Calculated properties

CuMn4Ti5 [P4/mmm], (110) surface, 6.3 Å thick | PBEsol (remark: doubtful) | mean distance to the nearest neighbour 2.488 Å | distance between the film's outermost nuclei 4.272 Å | shortest distance between two atoms 2.395 Å
Ca3Cu2Zn2Sb4 [P-3m1] | HSEsol (remark: doubtful: the average over energy may be far from the value at the Fermi level itself, and can even change the other way) | density of states within about 0.4 eV of the Fermi level 0.027 states/eV per atom